Calculated properties

With PBEsol on HSE06 geometries, we obtain for O at an interstitial site complexed with F at an interstitial site (O_i–F_i) in Si-I (charge 0, spin 1/2, about Cs symmetry, nucleus: Si with 4 Si at 2.31 to 2.36 Å, 2.31 Å from the atom with the most spin, mean of 2 alike) (remark: this charge is never the stable one; the isotropic part lacks core polarization) an isotropic ²⁹Si hyperfine parameter A_iso of -37.1 MHz and an anisotropic part b of the silicon-29 hyperfine interaction (where A∥ = a + 2b) of -0.51 MHz.